r2SCAN+rVV10 gives AgCsAsSe₃ (space group C2/m, #12) a number of electrons in occupied 5p states per Cs atom of 6.0, an occupied Cs 5p band center relative to the valence band maximum of -7.52 eV, a number of electrons in occupied 4d states per Ag atom of 9.8, an occupied Ag 4d band center relative to the valence band maximum of -3.52 eV, a number of electrons in occupied 4s states per As atom of 1.5 and an occupied As 4s band center relative to the valence band maximum of -12.06 eV. DFT-r2SCAN gives Al₂InPt₈ (space group C2/m, #12) a number of electrons in occupied 3p states per Al atom of 2.1 and a centre of gravity of the occupied Al 3p states with respect to the Fermi energy of -4.95 eV. DFT-r2SCAN predicts that Y₄N₃F (space group Cmmm, #65) has a number of electrons in occupied 4d states per Y atom of 1.6, a centre of gravity of the occupied Y 4d states with respect to the Fermi energy of -3.37 eV, a number of electrons in occupied 2p states per N atom of 4.1, a centre of gravity of the occupied N 2p states with respect to the Fermi energy of -4.01 eV, a number of electrons in occupied 2p states per F atom of 5.5 and a centre of gravity of the occupied F 2p states with respect to the Fermi energy of -9.77 eV. DFT-r2SCAN gives SrGe₂O₃S₂ (space group P2₁/c, #14) a number of electrons in occupied 4s states per Ge atom of 0.7, an occupied Ge 4s band center relative to the valence band maximum of -8.92 eV, a number of electrons in occupied 4p states per Ge atom of 1.2, an occupied Ge 4p band center relative to the valence band maximum of -4.96 eV, a number of electrons in occupied 2p states per O atom of 5.0 and an occupied O 2p band center relative to the valence band maximum of -3.92 eV.